Computed values

crystal, functional, shortest bond from adsorbate Zr to surface Si [Å], shortest bond from adsorbate Zr to surface Zr [Å], longest Zr-C bond length within the adsorbate [Å], longest C-C bond length within the adsorbate [Å]
ZrCp2 adsorbed on Si-terminated ZrSi2(021) (axes c < a < b), rev-vdW-DF2, 2.74, 3.55, 2.57, 1.43